* ScCu3In2O6 (C2/m, no. 12), (010)-oriented surface, 9.8 Å film: PBE+U CBM depth below vacuum 3.61 eV